First-principles data

| crystal | space group | system | method | theoretical smallest direct gap [eV] |
|---|---|---|---|---|
| trigonal GaAlAsSb | #156 | (11-20) face, 8.4 Å film | HSEsol | 2.016 |